DFT (LDA) predicts that In3AlSc2N6 (space group No. 12) has a computed smallest valence-to-conduction band gap at the same k-point of 2.570 eV.
HSE06@PBE predicts that tetragonal CsAuI3 (space group I4/mmm) (-2.4% biaxial strain in the (100) plane) has a computed smallest valence-to-conduction band gap at the same k-point of 1.119 eV. As measured, unstrained CsAuI3 (I4/mmm) has a band gap of 1.31 eV.
MS2 predicts that AlGa2BAs4 (space group No. 6) (+0.75% uniaxial strain parallel to [100]) has a computed smallest valence-to-conduction band gap at the same k-point of 0.993 eV.
PBE0@PBE gives SnGeSeTe (space group No. 160) (+0.5% (11-20) biaxial strain) a computed smallest valence-to-conduction band gap at the same k-point of 1.115 eV.
DFT (PBEsol) predicts that SC16 CuBr (remark: doubtful: the gap is so narrow that the bands may be crossed or inverted) has a computed smallest valence-to-conduction band gap at the same k-point of 0.122 eV. Experimentally, CuBr (γ, cubic, F-43m) has a band gap of 3.08 eV (direct, at low temperature).
DFT (PBE) predicts that YbMg2SbBi (space group P3m1) (remark: 4f levels left out) has a computed smallest valence-to-conduction band gap at the same k-point of 0.870 eV.
hybrid DFT (HSE06) predicts that rutile TiO2 (uniaxially strained by +4.5% along [110], zero transverse strain) has a computed smallest valence-to-conduction band gap at the same k-point of 3.317 eV. In the lab, unstrained TiO2 (rutile, P42/mnm) shows a smallest direct gap of 3.2 eV.
PBEsol0 gives AlInN2 (space group No. 156) (keeping the GaAlN2 lattice) a computed smallest valence-to-conduction band gap at the same k-point of 3.314 eV. Experimentally, Al0.5In0.5N (alloy, wurtzite, P63mc) has an optical gap of 2.56 eV (film, sputtered on sapphire, degenerate n-type 10^20-10^21 cm-3, Burstein-Moss shifted).